First-principles data

N vacancy with added H near the interface of pseudomorphic Al0.25Ga0.75N on GaN(0001), distance from interface 1 1.6 Å, within GaN, (0001) Ga-face in contact with Al0.25Ga0.75N by HISS (remark: one site in one model; its depth differs with its charge; not checked against measurements) -> E_bind of H (isolated-atom reference, positive = stable against loss of the atom), same charge +1 with and without the atom 1.30 eV
ZrCp(NMe2)3 adsorbed on bare rutile TiO2(110), coverage 0.87 per nm², reacted: split into ZrC9H17N2 (on O and Ti) and C2H6N (on Ti), 1 Zr-N bond opened by RPBE-D3//r2SCAN+rVV10 (remark: not checked against measurements; depends on the slab's thickness; other products may be lower) -> reactive adsorption energy relative to the gas-phase molecule (negative = exothermic) -3.60 eV
aqueous half-reaction [RuO4]⁻ + H2O + e⁻ ⇌ [RuO3(OH)2]²⁻ by PBE0-D3(BJ)/SMD//B3LYP-D4 with 12 explicit outer waters (remark: the method's mean absolute error on like measurements is 0.19 V) -> standard electrode potential vs SHE 0.95 V
12.5 cat.% Al-doped monoclinic (P21/c) HfO2 with charge-compensating vacancies on 3.12% of the oxygen sites and the dopants filling consecutive cation planes perpendicular to the c axis of the polar phase, fully relaxed Hf28Al4O62 supercell by r2SCAN (remark: not checked against measurements) -> shortest cell edge in the pseudocubic setting 5.080 Å, length of the middle pseudocubic axis 5.117 Å, pseudocubic long-axis length 5.311 Å
tetragonal niobium arsenide (space group I41md), freestanding 0.69 nm thick membrane with (100) surface orientation, made, slab of 4 atomic layers, ordered H adlayer (2.4 atoms/nm²) on the top surface by RPBE on rescaled r2SCAN geometries (remark: not checked against measurements) -> adsorption energy per H atom relative to ½ H2 (negative = bound, no ZPE) -1.10 eV
single Ga atom on Se-deficient freestanding monolayer 1H-WSe2, one Se atom removed from the top surface by r2SCAN+rVV10 (remark: not checked against measurements; assumes that the spin changes freely) -> through-sheet diffusion barrier from above, starting at the landing site 4.05 eV, through-sheet diffusion barrier from below, starting at the landing site 3.24 eV
process e⁻ + Fe(O2CH)2 → Fe(O2CH)⁻ + O2CH (DEA, gas phase) by r2SCAN-D4//ωB97X-D3(BJ) (remark: not checked against measurements) -> thermochemical threshold at 0 K 3.55 eV
bare Ru(0001), reaction Hf(NMe2)4 → Hf(NMe2)3* + NMe2* (Hf(NMe2)4 = tetrakis(dimethylamido)hafnium) at a full inhibitor layer of butylphosphonic acid (bound by BuPO3H2 → PC4H10O3* + ½ H2; 5.7 per nm²), less one molecule per cell,, 1.57 nm² cell, gas at 10 Pa by transition-state theory on r2SCAN+rVV10 (remark: not checked against measurements; a surface atom is drawn up, over an unknown barrier; from a constrained structure, not a true saddle; the final products' energy is unknown; the reference layer relaxed to a lower form; with estimated vibrations) -> log10 of the net rate per site in s⁻¹ at 150 °C, ignoring competing reactions -75.1, log10 of the net rate per site in s⁻¹ at 250 °C, ignoring competing reactions -62.1, log10 of the net rate per site in s⁻¹ at 350 °C, ignoring competing reactions -53.1
hydroxylated monoclinic ZrO2(-111) with 4.5 bridging OH nm⁻², reaction SiMe3(NMe2) → SiMe3* + NMe2* (SiMe3(NMe2) = (dimethylamino)trimethylsilane), simulation cell cross-section 1.33 nm² by optB88-vdW//r2SCAN+rVV10 (remark: not checked against measurements) -> adsorbed-product state energy with respect to the isolated reactants (with annealing of the surface) -0.83 eV
gaseous Si(tBu)F3, name: (tert-butyl)trifluorosilane by ωB97M-V//ωB97X-D3(BJ) (remark: the ion is at best metastable) -> Si 3p weight in the excess-electron MO of the relaxed anion 43 %, Si 3s weight in the excess-electron MO of the relaxed anion 23 %, F 2p weight in the excess-electron MO of the relaxed anion 17 %, C 2p weight in the excess-electron MO of the relaxed anion 5 %, excess-electron orbital weight outside the occupied free-atom shells (relaxed anion) 8 %, r.m.s. radius of the attached electron's orbital in the geometry-optimised anion 1.9 Å
the gas-phase dissociative ionization e⁻ + AuCl(PMe3) → Au(PMe3)⁺ + Cl + 2 e⁻ by ωB97M-V//ωB97X-D3(BJ) (remark: not checked against measurements) -> thermochemical threshold at 0 K 10.24 eV
rutile TiO2 supercell (8 formula units) with 3 Ce substituting for Ti, disorder modeled by one unstressed quasirandom cell, C2 space group, ideal rutile frame with b ≥ a by LDA (remark: the same calculation in PBEsol on the r2SCAN+rVV10 structure missed its lab check) -> electronic dielectric constant along a 6.42, clamped-ion permittivity along the b axis 6.42, electronic (ion-clamped) permittivity along c 7.86
single gas-phase pair of neutral N and Ar atoms, lowest electronic state found, relative to the separated-atom limit by scalar-relativistic CCSD(T) (remark: not checked against measurements) -> E_int at R = 0.1 Å 9427.0 eV, E_int at R = 0.125 Å 6630.1 eV, E_int at R = 0.15 Å 4909.5 eV, E_int at R = 0.2 Å 2941.6 eV, E_int at R = 0.25 Å 1872.7 eV, E_int at R = 0.3 Å 1244.1 eV
aqueous equilibrium [GaF4(H2O)2]⁻ + F⁻ ⇌ [GaF5]²⁻ + 2 H2O by PBE0-D3(BJ)/SMD//B3LYP-D4 with no outer waters (remark: the same calculation in ωB97M-V/SMD missed its lab check; the method's mean absolute error on like measurements is 8.8 log units) -> common logarithm of the equilibrium binding constant at 25 °C 13.3
bare TiN(100), reaction [C2H3O2]* + MoO2Cl2 → Cl* + [C2H3O2]MoO2Cl* at a full inhibitor layer of acetic acid (bound by AcOH → C2H3O2* + ½ H2; 5.6 per nm²), 1.78 nm² cell, gas at 10 Pa by transition-state theory on optB88-vdW//r2SCAN+rVV10 (remark: not checked against measurements; from a constrained structure, not a true saddle; in the adsorbed product the ligand only bridges to the surface; with estimated vibrations) -> decadic logarithm of the reverse reaction rate constant, k in s⁻¹, at 400 °C 10.3
a-InGaZnO4 obtained at a quenching rate of 270 K ps⁻¹, O atom (bonded to 2 In and 1 Ga; 2.72 Å from the defect) at an O vacancy holding one H (charge +1; as H on metal; the missing O was bonded to 1 In and 3 Zn; nearest metals Zn at 1.9 Å, Zn at 2.3 Å, In at 2.6 Å, Zn at 2.9 Å and Ga at 3.2 Å) by r2SCAN (remark: not checked against measurements; a learned potential made the glass; includes a lasting rearrangement of the glass; without the cell's charged background, about 0.2 eV higher per unit of positive charge; with the core hole its sign may differ) -> initial-state chemical shift of the O 1s binding energy from its mean in the defect-free film 0.09 eV, defect-induced initial-state shift in the O 1s binding energy of the same atom 0.02 eV